Si32P4O74 supercell representing PSG with Si/P = 8, reaction P=O + H2 → P(H)-OH of one molecule with one P=O bond, at one 1.45 Å bond picked as typical, with the attacked P bonded to O at 1.45, O at 1.55, O at 1.58 and O at 1.58 Å, and the double bond's O to 1 P, at the transition state; r²SCAN+rVV10 (remark: the glass is a bond-switching model); imaginary-mode wavenumber with the rest of the host held rigid 1527 cm^-1; distance between the attacked P and the O of the double bond 1.54 Å; P···H separation of the attacked centre and the guest molecule's attacking atom 1.80 Å; distance between the attacking H of the molecule and the transferred H 1.09 Å; length from the double bond's O to the transferred H 1.21 Å
perovskite BaZrO3 with 1 Bi for Ba and 1 Na for Ba in 8 formula units, lowest arrangement found, stress-free, space group Pm, pseudocubic axes a ≤ b ≤ c; DFT-LDA (remark: not checked against measurements; the cell is polar, so this may be a frozen ferroelectric's response; includes local shifts around the defects); P_ionic from formal oxidation states 14.3 μC/cm²
wurtzite GaN (space group P63mc), Sc on Ga's site next to Si on Ga's site, charge +1, C1 symmetry, local vibrational mode: the highest of 7, mainly a stretch of N-Si; PBEsol at r²SCAN's lattice; harmonic wavenumber 791 cm^-1
gas-phase ion-pair formation e⁻ + PtF(acac) → Pt(acac)⁺ + F⁻ + e⁻, acac: acetylacetonato; ωB97M-V//ωB97X-D3(BJ) (remark: not checked against measurements); 0 K thermochemical limit for the reaction 8.14 eV
aminated monoclinic HfO2(001), with 3.8 bridging NH2 and 3.8 bridging OH per nm², O atom (bonded to H and C, and to Hf of the surface; accepting an H bond from N, donating an H bond to O) of intact adsorbed iPrOH, coverage 0.95 per nm²; r²SCAN ΔSCF on r²SCAN+rVV10 geometries (remark: its lab check passed, but had no case like this; the surface is metastable, as it has a lower form); O 1s binding energy (referenced to the vacuum level of the adsorbate-free surface, calibrated to one measured line) 537.70 eV; oxygen 1s core-electron binding energy shift (ΔCEBE) from the same level in the substrate 2.99 eV; initial-state contribution to the O 1s core-level shift relative to the substrate peak 1.74 eV; final-state relaxation term in BE(O 1s) − BE(substrate O 1s) 1.25 eV
bare β-Si3N4(0001), reaction AlMe3 → AlMe2* + Me* (dissociative adsorption), periodic cell with a 1.50 nm² cross section; RPBE//r²SCAN+rVV10 (remark: not checked against measurements; other bonds change too); reaction energy ΔE (separated reactants → product) -4.31 eV
RuAl/Hf0.5Zr0.5O2/RuAl capacitor (polar Pca2_1 (001) film, (110) electrodes, short-circuited), 8 cation planes thick, ordered alloy, CsCl-type RuAl strained to fit the film, abrupt single-domain model, polarization counted from cubic fluorite, with 1/2 O removed and 1/2 F added for each outermost cation at its top interface, polarized toward the top interface; TASK on r²SCAN+rVV10 geometries (remark: the same calculation in HSE06 missed its lab check); electron Schottky barrier height with polarization pointing away from the interface 2.05 eV; conduction-band offset from the electrode Fermi level (P toward the interface) 2.64 eV; Schottky barrier for holes ΦBp (P away from the contact) 3.30 eV; Φp (P pointing toward the interface) 2.71 eV
reaction IrCp(CO)2* → Ir(CO)2* + (Cp)* on Ir(211) precovered with 5.5 H per nm², simulation cell of 1.82 nm² in the surface plane; r²SCAN+rVV10//rev-vdW-DF2 (remark: the same calculation in rev-vdW-DF2 missed its lab check on clean surfaces' barriers; the saddle is mainly another motion than the bond's breaking; the clean surface's value is doubtful); ΔEa,app (covered − clean), with gas-phase reference states 1.48 eV
hydroxylated (0001) slab of wurtzite ZnO (bridging OH: 5.6 nm⁻²), adsorbed product of the step O-Sn(NMe2)3* + H2O → O-Sn(NMe2)2(OH)* + HNMe2 (earlier: Sn(NMe2)4 binds at O-H and loses NMe2 as HNMe2), 0.92 nm⁻² coverage; r²SCAN on r²SCAN+rVV10 geometries (remark: the slab has an unscreened polarization field; the product may have lower forms); ΔE_vac relative to the adsorbate-free surface 1.45 eV
interstitial S impurity in the subsurface of Ru(10-15) (stepped), S: 1.0 at./nm², strongest-binding site 2.15–4.3 Å deep; r²SCAN+rVV10 on rescaled rev-vdW-DF2 geometries (remark: the same calculation in rev-vdW-DF2 missed its lab check on pure metals; a host atom moved far off its site; metastable, as a structure with a displaced host atom lies over 1 eV lower); absorption energy (S referenced to gas-phase H2S − H2, negative = exothermic) 3.71 eV; energy referenced to sulfur adsorbed on the surface 6.71 eV
fragmentation of surface-bound Mo(NH3)P(PF3) into surface-bound Mo(NH3)P and PF3 on the (001) face of beta-Mo2N terminated by molybdenum and nitrogen; rev-vdW-DF2 (remark: this method missed its lab check; only an estimate, as no saddle converged; further bonds break past the saddle; the top lies below the separated reactants or products); activation energy from the adsorbed reactant 0.15 eV
a regular Si atom (as a self-trapping site) near the interface of HfO2/SiO2 on Si(110), 2.4 Å into the amorphous SiO2 from interface 1, the upper (110) face of Si against SiO2, at a site bonded to 4 O; HISS (remark: one site in one model; shallow levels aren't counted); thermodynamically stable charge state across the entire band gap of Si 0.00 e
a-InGaZnO4 obtained at a quenching rate of 270 K ps⁻¹, H atom (neighbours Ga at 1.79 Å (which has 5 O), In at 1.97 Å (5 O); nearest O at 2.45 and 2.56 Å) at an O vacancy with one H 3.7 Å away (charge 0; as H on metal; the missing O was bonded to 2 In and 1 Ga; the metals nearest to the vacant site are In at 2.0 Å, Zn at 2.2 Å, Zn at 2.6 Å, Zn at 2.7 Å and Ga at 2.9 Å); LAK on r²SCAN geometries (remark: not checked against measurements; a learned potential made the glass; it may ionize in a larger cell); A_iso(¹H) 26.8 MHz; ¹H HFCC (smallest-magnitude principal component) 25.0 MHz; ¹H HFCC (intermediate-magnitude principal component) 26.1 MHz; largest-magnitude principal value of the ¹H hyperfine tensor 29.3 MHz
Si3N4-on-silicon system with (001) substrate orientation, Si atom (bonded to 3 N at 1.63 to 1.70 Å; 2.6 Å from the defect's centre; 2.8 Å into the amorphous Si3N4 from the other interface) at an N vacancy (charge +1; 4.3 Å into the amorphous Si3N4 from the interface) in a stack; HSE (remark: one small model of the interface); net charge on Si from ground-state IAO population analysis 1.49 e
amorphous In-Ga-Zn oxide (In:Ga:Zn = 1:3:2), Zn atom (bonded to 3 O; 3.17 Å from the defect) at an O vacancy with one H 2.2 Å away (charge -1; as H on metal; the missing O was bonded to 3 Ga; the metals nearest to the vacant site are Ga at 1.6 Å, Ga at 1.6 Å, Ga at 2.5 Å, Ga at 3.2 Å and Ga at 3.3 Å); r²SCAN (remark: not checked against measurements; a learned potential made the glass; metals trap two of the electrons, and in HSE06 such forms are almost never as stable as charge +1; without the cell's charged background, about 0.2 eV higher per unit of positive charge; with the core hole its sign may differ); initial-state chemical shift of the Zn 1s binding energy from its mean in the defect-free film 0.46 eV; initial-state ΔBE(Zn 1s) vs. the same atom without the defect -0.08 eV
single interstitial Ni atom in a-Nb2O5, charge +1, Fermi level at the gap centre, ⟨lowest-energy site⟩ averaged over the simulation cells; r²SCAN+rVV10 on r²SCAN geometries (remark: not checked against measurements; a learned potential made the glass; charge or spin leaves the guest in some cells; the glass settled further in some cells); E_sol (ref. bulk Ni) -0.31 eV; insertion energy relative to an isolated Ni atom -5.16 eV
SnO2 (P42/mnm) with I on 3.12% of the O sites (1.7×10²¹ cm⁻³), periodic array of neutral dopants, at the undoped r2SCAN lattice, site symmetry m, no spin-orbit coupling; r²SCAN (remark: not checked against measurements; the host is distorted throughout the cell; another form is close in energy, and other methods may prefer it); Fermi energy referenced to the CBM (RBA, dopant-free host, same electron density) 1.580 eV; electronic density of states at EF from the undoped band structure, rigidly filled with the same number of conduction electrons 2.3e+21 per eV per cm³
reaction Sc(Me-amd)Cp2* + H* → Sc(Me-amd)(Cp)* + CpH* on Al/Sc-terminated Al3Sc(111) precovered with 6.9 H per nm², 2.03 nm² cell, Me-amd: N,N'-dimethylacetamidinate; harmonic transition-state theory on RPBE//rev-vdW-DF2 (remark: the layer rearranges into a higher form than its reference, and a lower one may exist; the search may have missed a lower arrangement of the layer; the barrier may be too low, as DFT didn't follow the whole path; DFT didn't follow the whole path; the saddle is mainly another motion than the bond's breaking; may be too fast, as any rise to the separated fragments isn't counted); log10(kf/s⁻¹) at 200 °C, per site at unit coverages -3.2; log10(kf/s⁻¹) at 300 °C, per site at unit coverages -0.4; log10(kf/s⁻¹) at 400 °C, per site at unit coverages 1.6
gadolinium-doped ZrO2 in the polar Pca2_1 phase, Gd on 12.5% of cation sites with compensating V_O on 3.12% of O sites, in-plane lattice fixed to the polar phase's (001) plane at -2% biaxial strain, most stable orientation of this phase, one Zr28Gd4O62 special quasirandom structure; r²SCAN (remark: not checked against measurements); min(apc, bpc, cpc) 5.019 Å; length of the middle pseudocubic axis 5.203 Å; maximum pseudocubic lattice parameter 5.347 Å
Al(C2H5)3* → Al(C2H5)2* + C2H5* on PF3-precovered (3.0 nm⁻²) Al/Rh-terminated RhAl(110), simulation cell of 1.01 nm² in the surface plane; RPBE//rev-vdW-DF2 (remark: the layer rearranges into a higher form than its reference, and a lower one may exist); saddle-point energy with respect to the gaseous reactant 1.62 eV; ΔEa,app (covered − clean), with gas-phase reference states 1.42 eV
(101) surface of α-cristobalite SiO2 with 4.9 Q³ silanols per nm², reaction O-H* + W(NtBu)2(NMe2)2 → O-W(NtBu)(NHtBu)(NMe2)2* (addition across a double bond), periodic cell with a 1.63 nm² cross section; HSE06-D3(BJ)//r²SCAN+rVV10 (remark: not checked against measurements); E_act (adsorbed reactants → TS) 0.37 eV; barrier height measured from the separated reactants -0.83 eV; Ea (reverse) 0.66 eV; overall kinetic barrier (largest E_later − E_earlier over all pairs of states) 0.37 eV
3C-silicon carbide, (B_Si–B_C) defect complex, 3C polytype, charge -1, spin 1/2, about C3v symmetry, nucleus: Si with 3 C at 1.89 to 1.92 Å and 1 B at 1.93 Å, 1.93 Å from the atom with the most spin, mean of 3 alike; r²SCAN on HSE06 geometries; N↑ − N↓ in the atom's Voronoi cell 0.011 electrons
diffusion of the interstitial H along the coincidence interface of tetragonal MoSi2(110) with Ti-terminated TiN(111), periodic interface cell with 4:9 surface cells, 0.1° between the lattices, TiN strain 0.9% × 0.6%; GGA-PBEsol (remark: the same calculation in r2SCAN missed its lab check; an idealized interface); barrier height for diffusive migration along [-111] 0.99 eV; activation energy for in-plane migration normal to [-111] 0.99 eV; migration barrier along the easiest direction, referenced to bulk 0.56 eV; migration barrier in the easiest direction minus the bulk's, plus the segregation energy -0.69 eV
MoHCp(CO)3 adsorbed on Mo(110) precovered with 11.4 O per nm², 1.75 nm² cell; r²SCAN+rVV10//rev-vdW-DF2 (remark: the same calculation in rev-vdW-DF2 missed its lab check on clean surfaces; a bond is so stretched that an adsorbate may be little more than its pieces; it may split as it lands; the layer has a lower arrangement that the search missed); adsorption energy E_ads (negative = bound) -3.38 eV